WC predicts that TiTaMo₂ (001) (space group Cmcm) (film 9.0 angstroms in thickness) has a density of electronic states g(E) within roughly 0.2 eV on either side of the Fermi level of 1.009 states/eV per atom. GGA-PBEsol gives a (101) slab of RuCo₄Al₅ (t_film ≈ 11 Å, surface ∥ parent {510}_cubic, outermost Al → Ti) a density of electronic states g(E) within roughly 0.2 eV on either side of the Fermi level of 0.656 states/eV per atom, a spin polarization around the Fermi energy of -13.24 % and a largest local spin magnetic moment μ_spin of 1.321 μ_B. GGA-PBEsol predicts that YRu₂CP (space group Cmcm) has a density of electronic states g(E) within roughly 0.2 eV on either side of the Fermi level of 0.324 states/eV per atom. LDA gives L21 ScAu₂Al a density of electronic states g(E) within roughly 0.2 eV on either side of the Fermi level of 0.454 states/eV per atom and an average v_F of 7.060 10⁵ m/s. GGA-PBEsol gives Mo3RuCo2Si3 (space group P3m1) a density of electronic states g(E) within roughly 0.2 eV on either side of the Fermi level of 0.664 states/eV per atom. HSE gives TaW₂MoP₄ (112̄0) (space group P6̄m2) (film 4.8 angstroms in thickness) a density of electronic states g(E) within roughly 0.2 eV on either side of the Fermi level of 0.243 states/eV per atom. r²SCAN predicts that Hf₄GaSnN₂ (space group P6̄m2) has a density of electronic states g(E) within roughly 0.2 eV on either side of the Fermi level of 0.373 states/eV per atom. HSE gives the (110) surface of MgZrCo2 (space group Fm-3m) (8.6 Å film) a density of electronic states g(E) within roughly 0.2 eV on either side of the Fermi level of 0.394 states/eV per atom. HISS predicts that YPt₄Ge (001) (space group Pmma) (film 6.8 angstroms in thickness) (remark: doubtful) has a density of electronic states g(E) within roughly 0.2 eV on either side of the Fermi level of 0.327 states/eV per atom. WC predicts that L10 VPt (110) (film 17.0 angstroms in thickness) has a density of electronic states g(E) within roughly 0.2 eV on either side of the Fermi level of 0.923 states/eV per atom. optB88-vdW predicts that SrMgAl₄ (101̄0) (space group P6/mmm) (film 12.0 angstroms in thickness) (remark: doubtful) has a density of electronic states g(E) within roughly 0.2 eV on either side of the Fermi level of 0.406 states/eV per atom. HSE gives MnGaB (110) (space group Cmmm) (film 11.1 angstroms in thickness) a density of electronic states g(E) within roughly 0.2 eV on either side of the Fermi level of 0.263 states/eV per atom, a spin polarization around the Fermi energy of -19.76 % and a largest local spin magnetic moment μ_spin of 3.292 μ_B.